{"compound": "CrTiN₂", "space_group": "P4/nmm", "system": "periodic 2/2 multilayer", "method": "DFT (PBEsol)", "remark": "not the ground state", "density of states within about 0.4 eV of the Fermi level [states/eV per atom]": 0.513, "spin polarisation near the Fermi level [%]": 17.76, "largest spin moment on one atom [μB]": 1.933}
{"compound": "WMoSi₄", "space_group": "P4/mmm", "system": "periodic 1/1 multilayer", "method": "LAK", "density of states within about 0.4 eV of the Fermi level [states/eV per atom]": 0.085}
{"compound": "PdRuFe4", "space_group": "Cmmm", "system": "1 + 1 superlattice", "method": "revTPSS", "density of states within about 0.4 eV of the Fermi level [states/eV per atom]": 0.915, "spin polarisation near the Fermi level [%]": -15.46, "largest spin moment on one atom [μB]": 2.758}
{"compound": "Cd₂TeSe", "space_group": "P4/mmm", "system": "periodic 3/3 multilayer", "method": "DFT (PBEsol)", "remark": "doubtful", "density of states within about 0.4 eV of the Fermi level [states/eV per atom]": 0.283}
{"compound": "HfZrS2SeTe", "space_group": "Pm", "system": "2 + 2 superlattice", "method": "r²SCAN+D3(BJ)", "density of states within about 0.4 eV of the Fermi level [states/eV per atom]": 0.162}
{"compound": "C15 Zn₂Mg", "space_group": "Fd-3m", "method": "r2SCAN meta-GGA", "density of states within about 0.4 eV of the Fermi level [states/eV per atom]": 0.235}
{"compound": "TiSnS2TeSe", "space_group": "P3m1", "system": "2 + 2 superlattice", "method": "DFT-LDA", "density of states within about 0.4 eV of the Fermi level [states/eV per atom]": 0.353}
{"compound": "NbWTa2S3Te3Se2", "space_group": "P3m1", "system": "1 + 1 superlattice", "method": "rVV10", "density of states within about 0.4 eV of the Fermi level [states/eV per atom]": 0.634}
{"compound": "PtVNi", "space_group": "P4/nmm", "system": "periodic 1/1 multilayer", "method": "DFT (PBE)", "density of states within about 0.4 eV of the Fermi level [states/eV per atom]": 1.089, "spin polarisation near the Fermi level [%]": 28.58, "largest spin moment on one atom [μB]": 0.493}
{"compound": "BiAlGaSb", "space_group": "P3m1", "system": "periodic 2/2 multilayer", "method": "DFT (PBEsol)", "density of states within about 0.4 eV of the Fermi level [states/eV per atom]": 0.063}
{"compound": "ZrHfSeTe₃", "space_group": "P3m1", "system": "periodic 2/2 multilayer", "method": "DFT-LDA", "density of states within about 0.4 eV of the Fermi level [states/eV per atom]": 0.297}
{"compound": "VAlSe₂S₂", "space_group": "Pm", "system": "periodic 1/1 multilayer", "method": "DFT-LDA", "density of states within about 0.4 eV of the Fermi level [states/eV per atom]": 0.485, "largest spin moment on one atom [μB]": 0.000}
{"compound": "Heusler TiMnCo₂", "method": "RPBE", "density of states within about 0.4 eV of the Fermi level [states/eV per atom]": 0.538, "spin polarisation near the Fermi level [%]": 53.91, "largest spin moment on one atom [μB]": 3.082}
{"compound": "Ni₂PdFe", "space_group": "P4/mmm", "method": "WC", "density of states within about 0.4 eV of the Fermi level [states/eV per atom]": 0.859, "spin polarisation near the Fermi level [%]": -61.37, "largest spin moment on one atom [μB]": 2.983}
{"compound": "GaSrSi", "space_group": "Pmna", "system": "periodic 2/2 multilayer", "method": "r2SCAN meta-GGA", "density of states within about 0.4 eV of the Fermi level [states/eV per atom]": 0.402}
{"compound": "Y2Al2SiGe", "space_group": "C2/m", "system": "2 + 2 superlattice", "method": "PW91", "density of states within about 0.4 eV of the Fermi level [states/eV per atom]": 0.304}